First-principles data

r2SCAN predicts that Sc$_{3}$Co$_{2}$Cu (#123) has an intensity reflection coefficient at 450 nm of 45 %, an intensity reflection coefficient at 550 nm of 43 %, an intensity reflection coefficient at 633 nm of 44 % and an intensity reflection coefficient at 650 nm of 44 %.
r2SCAN predicts that Ca$_{2}$Rh$_{3}$Ir$_{2}$B$_{4}$ (#69) has an intensity reflection coefficient at 450 nm of 45 %, an intensity reflection coefficient at 550 nm of 48 %, an intensity reflection coefficient at 633 nm of 52 % and an intensity reflection coefficient at 650 nm of 53 %.